non-crystalline In–Ga–Zn oxide with [In]:[Ga]:[Zn] = 2:1:2, Ga atom (bonded to 4 O at 1.80 to 1.88 Å), quenched, defect-free, sample ID 4 by r2SCAN (remark: such values missed their lab check; a learned potential made the glass) -> ⁷¹Ga quadrupolar coupling constant C_Q -14.9 MHz, quadrupole asymmetry parameter η 0.71
CH2C(C)CCCH on Ru(10-15) by optB88-vdW//rev-vdW-DF2 (remark: the same calculation in rev-vdW-DF2 missed its lab check) -> formation energy (reference species: CH4(g), H2(g)) 6.07 eV